Simulation summary

Li2CdGeSe4 (space group Pmn2_1) | HSE06 with spin-orbit coupling | computed band gap: 2.4 eV [measured: Li2CdGeSe4 (orthorhombic): band gap 2.5 eV]
vanadia (space group C2/c) | HSE06 | computed band gap: 3.0 eV [measured: V2O5 (Pmmn): band gap 2.1 eV]
WMo2N6 (space group P3m1) | HSE06 | computed band gap: 1.5 eV
VCu (space group Pbcm) | r2SCAN | computed band gap: 0.0 eV
ZrRh2Pt (space group P4/mmm) | r2SCAN | computed band gap: 0.0 eV
Co3Pd4 (space group I4/mmm) | r2SCAN | computed band gap: 0.0 eV
Sr2MoO5 (space group C2/m) | r2SCAN | computed band gap: 2.3 eV
maghrebite (MgAl2(AsO4)2(OH)2·8H2O) | HSE06 | computed band gap: 6.3 eV
Na4CdOF4 (space group P4_2/m) | GW (G0W0@HSE06) | computed band gap: 5.0 eV
YMg2O2(PO4) (space group P-1) | r2SCAN+rVV10 | computed band gap: 5.1 eV
LuCuO3 (space group P21/c) | r2SCAN+U | computed band gap: 0.4 eV
Nd2PdPb (space group P2_1/c) | r2SCAN (remark: 4f levels left out) | computed band gap: 0.0 eV